First-principles data

According to PET-MAD-S 1.6+D3(BJ) (machine-learned potential), the (0001) surface plane of 4H-Ge (P6₃/mmc, #194) (19.7 Å film, hydrogen-capped) has a γ (relative to bulk and molecular H₂) of 0.451 J/m².

According to PBE, the (001) surface plane of Si (4.1 Å film, hydrogen-capped) has a γ (relative to bulk and molecular H₂) of 0.462 J/m².

According to r2SCAN, the (112̄0) surface plane of ordered Si₀.₅Ge₀.₅ (P6̄m2, #187) (5.9 Å film, hydrogen-capped) has a γ (relative to bulk and molecular H₂) of 0.237 J/m².

According to LDA, the (110) surface of 3C-SiC (F-43m) (13.9 Å film, hydrogen-capped) (remark: doubtful: it includes the strain energy of another functional's geometry) has a γ (relative to bulk and molecular H₂) of -0.179 J/m².